Calculated properties

At the DFT-HSE06 level, Va_As^{×} (site 1 of 2) in CdHg4As2I4 [P2_1] (44 atoms per supercell) shows a theoretical widest gap near the Fermi level of 1.358 eV and a theoretical gap between filled and empty levels of 0.000 eV. At the DFT-HSE06 level, Ge_Ga in SrGaSiH [P3m1] (substitution level 1/9) shows a theoretical widest gap near the Fermi level of 0.756 eV and a theoretical gap between filled and empty levels of 0.000 eV.